Simulation summary

r2SCAN+rVV10 gives Be1 Pd1 Sr2 (R3m) a magnetic moment per atom of 0.00 μB/atom.

r2SCAN meta-GGA predicts that Ag3 Al2 Ba1 (Cmcm) has a bulk modulus of 60 GPa.

rev-vdW-DF2 predicts that La1 N2 Sr2 (R-3m) has an interlayer slip barrier per unit area of 0.62 meV Å⁻² and a sliding energy barrier (higher value if there are two interlayer gaps) of 0.62 meV Å⁻².

r2SCAN meta-GGA gives Y3MgO (Pm-3m) a bulk modulus of 74 GPa.

r2SCAN meta-GGA predicts that Mn2Co3Si (P-3m1) (elements: metals) has a lowest antisite pair formation energy of 0.45 eV.

r2SCAN+rVV10 gives the (121) surface of YScO3 (Pnma) an E_vac − E_CBM (semilocal DFT) of 1.69 eV and an IE (semilocal DFT) of 6.76 eV.

r2SCAN meta-GGA gives Cs2Sn2O3 (Pnma) a formation enthalpy of -1.58 eV/atom.

r2SCAN meta-GGA gives Ga1 Sr3 Zn3 (C2/m) a D_calc of 4.53 g/cm³, an energy above the convex hull of competing phases of 17 meV/atom, a cohesive energy of the solid of 2.09 eV/atom and an electronic density of states at the Fermi level N(EF) of 0.62 per eV per atom.

r2SCAN meta-GGA gives Al2 Ge2 Y1 (P-3m1) a bulk modulus of 78 GPa.

r2SCAN meta-GGA gives Ba1 Nd2 S4 (Pnma) an average volume per atom of 27.7 Å³ per atom.

r2SCANh gives manganese selenite (Pnma) a magnetic moment per atom of 0.00 μB/atom.

the study of a defect in DD-RSH-CAM (with r2SCAN+rVV10's lattice and size correction) predicts that a sulfur-site vacancy (V_S) in Ac1 Br1 S1 (P21/c) has an acceptor charge transition level (CTL) of the defect above EV in DD-RSH-CAM of 4.70 eV, a DD-RSH-CAM depth of the defect's deepest level from the nearer band edge of 2.21 eV and a DD-RSH-CAM donor ionisation energy E_CBM − ED of the anion vacancy of 1.51 eV.

DFT (PBEsol) predicts that the (001) facet of C4 O3 Zr8 (C2/m) has a specific surface energy of 1.73 J m-2.

r2SCAN meta-GGA predicts that V3Si2O8 (Cmce) has a formation enthalpy of -2.76 eV/atom.

r2SCAN, Reuss's bound at 300 K gives Sc5 Se6 (C2/m) a bulk modulus in the Reuss approximation at T = 300 K from the r2SCAN meta-GGA of 67.9 GPa.

r2SCAN meta-GGA predicts that the (11-22) facet of Al1 Si1 W1 (P3212) has a specific surface energy of 2.41 J m-2.

r2SCAN meta-GGA predicts that Au1 La2 (Pnma) has a D_calc of 8.58 g/cm³, an energy above the convex hull of competing phases of -13 meV/atom, a cohesive energy of the solid of 4.39 eV/atom and an electronic density of states at the Fermi level N(EF) of 0.89 per eV per atom.

r2SCAN (on a learned potential's structures, which DFT didn't relax again where its forces were small, with any size correction from that potential's own relaxations) predicts that O5 Y2 Zr1 (Cmcm) (ion: Li, by: interstitial, directions: 1) has a diffusion barrier of interstitial lithium along the most favourable path of 0.671 eV.

r2SCAN meta-GGA gives the (10-13) surface of ZrTiAl (P63/mmc) a specific surface energy of 2.02 J m-2.

r2SCAN meta-GGA gives the (221) surface of YCu4Al (Cmmm) a WF of 3.87 eV.

r2SCAN+rVV10 predicts that Pt3 Te2 (R32) has a D_calc of 13.33 g/cm³, an energy above the convex hull of competing phases of 49 meV/atom, a cohesive energy of the solid of 4.92 eV/atom and an electronic density of states at the Fermi level N(EF) of 0.30 per eV per atom.

r2SCAN meta-GGA gives the (101) facet of Ge3 In2 Mg3 (Pnma) a specific surface energy of 0.59 J m-2.

r2SCAN+U predicts that the (01-12) facet of In4 O9 Sc2 (P-3c1) has a VBM depth below vacuum of 6.01 eV.

r2SCAN+U predicts that Ba24 Ni1 O40 V7 (I-4m2) has an average volume per atom of 17.4 Å³ per atom.